[rev-vdW-DF2] SiH(NMe2)3 adsorbed on bare Cu(100), coverage 0.99 per nm², intact: shortest bond length between an H atom of the adsorbate and an Cu atom of the surface = 1.78 Å